Calculated properties

## monoclinic Rb2TbHoTe4 (space group P2/m)
r2SCAN+rVV10 results
me*: 0.49 m_e

## trigonal TlInUCl6 (space group P-31c)
r2SCAN+U results
me*: 37.00 m_e

## monoclinic Li2P2S6 (space group C2/m)
r²SCAN results
me*: 1.60 m_e

## K2LaNb5O15 (space group P4/mbm)
r²SCAN results
me*: 1.10 m_e

## monoclinic C15H23NO (space group C2)
r2SCAN+rVV10 results
me*: 4.90 m_e

## triclinic AgP10 (space group P-1)
r2SCAN+rVV10 results
me*: 0.91 m_e

## monoclinic Na3Y(PO4)2 (space group C2/m)
r²SCAN results
me*: 0.52 m_e

## orthorhombic Ca3AlSb3 (space group Cmce)
r2SCAN+rVV10 results
me*: 0.48 m_e

## orthorhombic LaTiO2N (space group Imma)
r²SCAN results
me*: 0.93 m_e

## cubic Fr2RbAsCl6 (space group Fm-3m)
r2SCAN+rVV10 results
me*: 0.80 m_e

## spinel Li2MgMn3O8
r2SCAN+U results
me*: 1.40 m_e

## AgBi2O4 (space group P4/ncc)
r²SCAN results
me*: 3.70 m_e